Simulation summary

Compound  Symmetry  Method  Result
LiLuOF2  P4/nmm  r2SCAN meta-GGA  density 7.11 g/cm³; energy above competing phases 57 meV/atom; cohesive energy 5.80 eV/atom
Zr3S4  Pm-3m  r2SCAN+rVV10  density 4.86 g/cm³; energy above competing phases 146 meV/atom; cohesive energy 6.07 eV/atom; states at Fermi level 0.52 per eV per atom